{"compound": "polar orthorhombic (Pca21) ZrO2 with Sc on 12.5% of the cation sites and compensating vacancies on 3.12% of the O sites", "system": "(001) film, +2% epitaxial strain, one Zr28Sc4O62 SQS supercell", "method": "r2SCAN+rVV10", "remark": "not checked against measurements; the polar phase is strongly distorted", "mean static dielectric constant at fixed strain": 30.1, "static dielectric constant perpendicular to the film plane at constant strain": 37.8, "tr(ε∞)/3": 4.93, "ε11^S (static, a = long axis)": 22.0, "b-axis static k value at fixed strain": 30.5, "εc at fixed strain (static, polar axis)": 37.8}
{"compound": "a-In–Ga–Zn–O with cation ratio In:Ga:Zn = 10:1:1", "system": "In atom (neighbours O at 2.03, 2.07, 2.14, 2.21 and 2.28 Å; nearest metal In at 3.08 Å; 2.16 Å from the defect) at an O vacancy (charge +2; the missing O was bonded to 4 In; nearest metals In at 2.1 Å, In at 2.2 Å, In at 2.5 Å, In at 2.6 Å and Zn at 3.4 Å)", "method": "r2SCAN", "remark": "not checked against measurements; a learned potential made the glass; without the cell's charged background, about 0.2 eV higher per unit of positive charge; with the core hole its sign may differ", "In 1s XPS binding energy shift (initial-state approximation) referenced to the mean of all In sites in the defect-free film [eV]": 0.39, "In 1s binding energy shift without final-state effects, relative to the same atom in the absence of the defect [eV]": 0.33}
{"compound": "the reactant complex of the gas-phase protolysis ZrCl4 + (CH3)3CNH2 → Zr((CH3)3CNH)Cl3 + HCl", "system": "singlet", "method": "ωB97X-D3(BJ)", "hydrogen–chlorine distance for the bond that the reaction forms [Å]": 2.67, "H-Cl Mayer bond order (bond formed by the reaction)": 0.00}
{"compound": "rock-salt CaO with 4 Zn for Ca in 16 formula units", "system": "one quasi-random cell, stress-free, space group P1, pseudocubic axes a ≤ b ≤ c, single domain at 0 K and fixed strain", "method": "r2SCAN+rVV10 with PBEsol's Born charges and ε∞", "remark": "not checked against measurements; functionals give different space groups", "secant permittivity along a between ±1 MV/cm": 32.2, "induced polarization along the a axis at 1 MV/cm for the stiffer field polarity [μC/cm²]": 2.22, "volumetric energy density on charging to 1 MV cm⁻¹ in the dielectrically stiffer sense along a [J/cm³]": 1.11}
{"compound": "indium zinc oxide (amorphous, 1 In per 5 Zn)", "system": "Zn atom (neighbours O at 1.90, 1.94 and 2.01 Å; H at 1.80 Å; nearest metal Zn at 2.83 Å; 1.8 Å from the defect) at an O vacancy holding one H (charge +1; as H on metal; the missing O was bonded to 1 In and 3 Zn; nearest metals In at 2.0 Å, Zn at 2.1 Å, Zn at 2.3 Å, Zn at 3.1 Å and Zn at 3.2 Å)", "method": "r2SCAN ΔSCF", "remark": "not checked against measurements; a learned potential made the glass; without the cell's charged background, about 0.2 eV higher per unit of positive charge", "XPS chemical shift ΔEb of the Zn 2p level relative to its mean in the defect-free film [eV]": 0.44}
{"compound": "bare, unpassivated (001) surface of the monoclinic polymorph of HfO2", "system": "F atom (bonded to 2 Hf of the surface) of reacted MoF6 (split into F4Mo (on Hf and O) and 2 × F (on Hf)), coverage = 0.95/nm2", "method": "PBEsol ΔSCF on r2SCAN+rVV10 geometries", "remark": "not checked against measurements; the surface is metastable, as it has a lower form; other products may be lower", "F 1s BE shift (reference: F attached to Mo in MoF6 vapor) [eV]": -2.84}
{"compound": "TaSi2", "space_group": "P6222", "system": "Re on Si's site", "method": "RPBE on r2SCAN geometries", "remark": "not checked against measurements", "solution energy of Re relative to bulk Re and bulk Si [eV]": 2.16}
{"compound": "zinc-blende CdTe", "space_group": "F-43m", "system": "interstitial Mo", "method": "HSE06", "remark": "a lower state may be missing; spin-orbit coupling matters here, and is left out; less sure for a partly filled d or f shell; a charge may not be stable; this method missed its lab check", "E(+3/+2) - E_VBM [eV]": 0.06, "E_CBM - E(+3/+2) [eV]": 1.51}
{"compound": "(101)-oriented alpha-cristobalite SiO2 with 4.9 Q3 Si-OH surface sites per nm²", "system": "gain peak (mostly the O-H stretch of weakly hydrogen-bonded OH bonded to Si; the lower in wavenumber of 2 such) in the infrared difference spectrum (after less before, reacting groups only, field normal to the surface, 20 cm-1 line width) of the step O-H* + HfI4 → O-HfI3* + HI, 1.6 nm² supercell", "method": "r2SCAN+rVV10", "remark": "such values missed their lab check in r2SCAN+rVV10; the product may have lower forms", "harmonic wavenumber [cm⁻¹]": 3616}
{"compound": "the gas-phase dissociative ionization e⁻ + Cr(CO)4(PMe3) → Cr(CO)3(PMe3) + CO⁺ + 2 e⁻", "method": "ωB97M-V//ωB97X-D3(BJ)", "remark": "not checked against measurements", "0 K thermochemical threshold energy [eV]": 15.83}
{"compound": "clean diamond(100)-(2×1) surface with symmetric dimers", "system": "Hf atom (in C8H23HfN4; bonded to 4 N, and to C of the surface) of reacted Hf(NMe2)4 (split into C8H23HfN4 (on C) and H (on C)), coverage = 0.99/nm2", "method": "PBEsol ΔSCF on r2SCAN+rVV10 geometries", "remark": "not checked against measurements; other products may be lower; less sure for a transition metal in a compound", "Hf 4f7/2 binding energy shift relative to Hf bonded to 4 N in gas-phase Hf(NMe2)4 [eV]": 0.44}
{"compound": "Si (001) 2x1 (clean surface)", "system": "reaction Al(CH3)3(g) → Al(CH3)2* + CH3* (dissociative adsorption; the two halves go to neighbouring atoms of two dimers in one row) at whichever two nearby dimer atoms give the lowest path (bare Si and bare Si), 2.36 nm² surface cell", "method": "r2SCAN+rVV10", "remark": "this method missed its lab check on barriers; a state with two lone dangling bonds may have a lower, spin-polarized form; no saddle was found; the barrier from the intact adsorbed state is unknown", "forward energy barrier from the beginning of the minimum-energy path [eV]": 0.00}
{"compound": "near-interface B_Si–H complex in HfO2/SiO2/Si0.75Ge0.25(001) with Si0.75Ge0.25 strained to Si", "system": "0.0 Å deep in Si0.75Ge0.25, from interface 1 at its top (001) face bordering SiO2", "method": "HISS", "remark": "one site in one model; not checked against measurements", "binding energy Eb referenced to an isolated H atom, positive for a bound state, with the defect charge unchanged at 0 [eV]": 3.26, "binding energy of H in the p-type limit (EF at the Si0.75Ge0.25 VBM, free-atom reference, positive if bound) [eV]": 3.26, "energy released on binding a free H atom with the Fermi level in the middle of the Si0.75Ge0.25 band gap [eV]": 3.26, "BE w.r.t. free H atom (positive = bound, EF at Si0.75Ge0.25 CB edge) [eV]": 2.69}
{"compound": "ScHBr2 + H2 → ScH2Br + HBr (gas-phase protonolysis)", "method": "CCSD(T)//ωB97X-D3(BJ)", "remark": "the same calculation in ωB97M-V missed its lab check on transition metals' reaction enthalpies", "enthalpy change of the reaction at 298 K [kJ mol⁻¹]": 221.8}
{"compound": "gallium zinc oxide (amorphous, 1 Ga per 1 Zn)", "system": "O atom (bonded to 1 Ga and 2 Zn; to 1 Ga and 3 Zn without the defect; 2.10 Å from the defect) at interstitial H (charge +1; as a hydroxyl; nearest metals Ga at 2.4 Å, Zn at 2.6 Å, Zn at 2.9 Å, Ga at 3.2 Å and Zn at 3.2 Å)", "method": "r2SCAN", "remark": "not checked against measurements; a learned potential made the glass; includes a lasting rearrangement of the glass; without the cell's charged background, about 0.2 eV higher per unit of positive charge; with the core hole its sign may differ", "O 1s XPS binding energy shift (initial-state approximation) referenced to the mean of all O sites in the defect-free film [eV]": 0.06, "O 1s binding energy shift without final-state effects, relative to the same atom in the absence of the defect [eV]": -0.26}
{"compound": "cubic BaF2", "space_group": "Fm-3m", "system": "fluorite lattice, pulled along [110], free to deform laterally and in shear", "method": "RPBE", "remark": "not checked against measurements; in r2SCAN an instability sets in before the peak", "engineering tensile strain at peak stress [%]": 22.5}
{"compound": "reaction Ni(iPr-dad)2* → Ni(iPr-dad)* + iPr-dad* on Ni/Si-terminated NiSi(111) precovered with 7.8 Ni per nm²", "system": "1.54 nm² cell, iPr-dad: 1,4-diisopropyl-1,4-diazabutadiene", "method": "harmonic transition-state theory on optB88-vdW//rev-vdW-DF2", "remark": "the same calculation in rev-vdW-DF2 missed its lab check on clean surfaces' barriers; DFT didn't follow the whole path; may be too fast, as any rise to the separated fragments isn't counted", "log10 kf(200 °C) in s⁻¹": 1.8, "log10 kf(300 °C) in s⁻¹": 4.0, "log10 kf(400 °C) in s⁻¹": 5.5, "log10 of the reactive uptake coefficient per gas-surface collision at T = 300 °C": 0.0}
{"compound": "(111) face of bare aluminum", "system": "ordered monolayer of the alkyne C10H18 (R-C≡CH → RCC* + ½ H2, R = octyl), coverage 4.84 molecules nm⁻², 1 per surface cell", "method": "BEEF-vdW on rev-vdW-DF2 geometries", "remark": "this kind of calculation missed its lab check; such changes were mostly too negative; a thicker slab binds a little more weakly", "ΔWF upon coating [eV]": -1.38}
{"compound": "the gas-phase reaction CH2CCHCHCHCCH → CH2CCCHCHCCH + H", "method": "a collision-limit estimate on PBE0-D3(BJ) with Lindemann falloff", "remark": "not checked against measurements", "log10 of the upper limit to the rate constant in s⁻¹ at 300 °C in 100 Pa of N2": -13.8}
{"compound": "surface reaction BH3* → BH2* + H* over Ru(0001) at a Me-amd coverage of 3.1 per nm²", "system": "1.59 nm² cell, Me-amd: N,N'-dimethylacetamidinate", "method": "optB88-vdW//rev-vdW-DF2", "remark": "not checked against measurements", "reaction energy for separately adsorbed reactants and products [eV]": 0.02}
{"compound": "indium gallium oxide (amorphous, 2 In per 1 Ga)", "system": "Ga atom (bonded to 6 O; 3.56 Å from the defect) at an O vacancy holding one H (charge -1; as H on metal; the missing O was bonded to 2 In and 2 Ga; nearest metals In at 1.6 Å, In at 2.0 Å, Ga at 2.2 Å, Ga at 3.0 Å and Ga at 3.3 Å)", "method": "LAK on r2SCAN geometries", "remark": "such values missed their lab check; a learned potential made the glass; it may ionize in a larger cell; metals trap two of the electrons, and in HSE06 such forms are almost never as stable as charge +1; includes a lasting rearrangement of the glass", "⁷¹Ga quadrupole coupling C_Q (eQV_zz/h) [MHz]": 24.2}
{"compound": "w-AlN(0001) capacitor (Pt(111) electrodes, shorted, V = 0)", "system": "8 cation planes thick, fcc Pt strained to fit the film, abrupt single-domain model, with 1/3 N removed for each outermost cation at its top interface, polarized away from the top interface", "method": "RPBE on r2SCAN+rVV10 geometries", "remark": "not checked against measurements; an electrode reconstructed; an electrode reconstructed in the reference capacitor", "top-contact Schottky barrier for electrons minus that of the stoichiometric contact [eV]": -0.54}
{"compound": "Br-covered Pd(111) at a coverage of 11.4 Br atoms/nm², starting from the clean surface", "system": "surface unit cell of 0.79 nm²", "method": "r2SCAN+rVV10", "remark": "a rebuilt layer, which a real surface needn't reach; its electronic state is in doubt; r2SCAN+rVV10's magnetism here may be an artefact", "⟨q_Bader⟩ before modification, surface Pd sites taking up 2 added Br [e]": -0.04, "mean QTAIM (Bader) atomic charge of surface Pd in the modified surface, 2 added Br attached [e]": 0.14, "mean d(Pd–Pd) of intact back bonds, pre-modification, surface Pd receiving 2 added Br [Å]": 2.754, "mean Pd–Pd back-bond length after modification, intact back bonds of surface Pd bonded to 2 added Br [Å]": 2.766}
{"compound": "the reaction AlI2* + NiCl2* → AlClI2* + NiCl* on Al-terminated NiAl(100)", "method": "r2SCAN+rVV10//rev-vdW-DF2", "remark": "this method puts whole depositions too far uphill; an adsorbate has partly split", "reaction energy for separately adsorbed reactants and products [eV]": -0.05}
{"compound": "reconstructed a-InGaZnO4 surface with OH, where F has displaced OH at 6.9 per square nanometre", "system": "recoil ejection of GaF from the surface, kick along the outward normal to the group GaF as a whole with ligands that it shared with its neighbours, which has 3 Ga-O, 1 Ga-F and 1 F-In bonds to the surface and whose Ga lies 1.70 Å below the highest atom, 1.16 nm² cell at 0 K", "method": "HSE06 on r2SCAN geometries", "remark": "not checked against measurements; a learned potential made the glass", "energy to remove a neutral GaF fragment to infinity without any relaxation [eV]": 9.38}
{"compound": "the gas-phase ligand exchange Ru(dmpd)2 + AlCl3 → Ru(dmpd)Cl + Al(dmpd)Cl2", "system": "dmpd: 2,4-dimethylpentadienyl", "method": "transition-state theory with Eckart tunneling on ωB97M-V//ωB97X-D3(BJ)", "remark": "not checked against measurements; in ωB97M-V at 300 °C it's limited by the products' separation, so only an upper bound; overstated, as the saddle lies below the reactants", "log10 rate constant (cm3 molecule-1 s-1, 100 °C, high-P limit)": -26.4, "log10 rate constant (cm3 molecule-1 s-1, 200 °C, high-P limit)": -22.4, "log10 rate constant (cm3 molecule-1 s-1, 300 °C, high-P limit)": -19.7, "log10 rate constant (cm3 molecule-1 s-1, 400 °C, high-P limit)": -17.9}
{"compound": "alpha-Al2O3", "system": "(Si_Al–Zn_Al) defect complex, charge 0, atom: Si with 6 O at 1.82 Å, part of the defect", "method": "r2SCAN ΔSCF", "remark": "such values missed their lab check; the frozen core may make Si's shifts 10 to 20% too large", "Si 2p core-level binding energy shift relative to substitutional Si on the Al site in charge state +1 [eV]": -0.62, "initial-state contribution to the Si 2p core-level shift relative to substitutional Si on the Al site in charge state +1 [eV]": -0.62, "core-hole screening contribution to the Si 2p binding-energy shift with respect to substitutional Si_Al with charge +1 [eV]": 0.00}
{"compound": "dissociation of SiHCH3* into SiCH3* and H* on the Si-terminated HfSi(210) surface (lattice parameters b < c < a)", "method": "rev-vdW-DF2", "remark": "not checked against measurements", "reaction energy for separately adsorbed reactants and products [eV]": 0.52}
{"compound": "oxidative addition reaction IrH(PF3)3 + CH4 → IrH2(CH3)(PF3)3 in the gas phase", "method": "PW6B95-D3(BJ)//ωB97X-D3(BJ)", "remark": "the same calculation in ωB97M-V missed its lab check on activation energies", "singlet TS enthalpy relative to isolated reactants (T = 298 K) [kJ mol⁻¹]": 62.7}
{"compound": "CuAl2", "space_group": "I4/mcm", "system": "randomly placed Ru atoms on Cu sites, 11.9 per 100 lattice sites, or 36% of the Cu sites", "method": "PBEsol", "g(EF), electronic density of states per atom at the Fermi level [states/(eV atom)]": 0.43}
{"compound": "(100) AgCl", "system": "top Ag atom (originally bonded to 4 Cl) carrying 1 Me2amd (the surface has 1 Cl fewer; Me2amd = N,N'-dimethylacetamidinate), surface unit cell of 1.81 nm²", "method": "r2SCAN+rVV10", "remark": "the whole slab distorted, so it may not be the real surface", "atomic charge of Ag from Bader analysis [e]": 0.55, "total net charge on the ligands (Bader) [e]": -0.32, "outward atomic displacement of Ag [Å]": -0.05, "bond length from the Ag atom to its nearest bonded surface atom [Å]": 2.50, "number of surface atoms still bonded to the Ag atom": 2}
{"compound": "ZrAl3", "space_group": "I4/mmm", "system": "D023 structure, in tension along [001], other stresses relaxed", "method": "r2SCAN", "remark": "past the first instability in r2SCAN", "true stress in tension at 15% strain [GPa]": 20.7, "true stress in tension at 17.5% strain [GPa]": 21.3, "true stress in tension at 20% strain [GPa]": 21.2, "true stress in tension at 22.5% strain [GPa]": 18.9}